formula  system  functional  density of states within about 0.2 eV of the Fermi level [states/eV per atom]  spin polarisation near the Fermi level [%]  largest spin moment on one atom [μB]  energy relative to the unstrained cell [meV/atom]  uniaxial stress, positive in tension [GPa]
Cu3Au-type InNi3  +2.4% uniaxial strain along [001]  HSE06  0.323  -4.62  0.602  2.335  2.142